compound; symmetry; method; remark; heat of formation [eV/atom]
Zn4PbS2Se3; #160; LDA; doubtful: it includes the strain energy of another functional's geometry; -0.59